When HfP2 (Pnma) is measured, the density is 8.165 g/cm³ (X-ray). r2SCAN gives hafnium phosphide (HfP₂) in #62 a D_calc of 8.11 g cm⁻³, a ΔE vs. competing phases of 6 meV/atom, an energy of cohesion of 5.39 eV atom⁻¹ and a density of states at the Fermi level of 0.11 per eV per atom.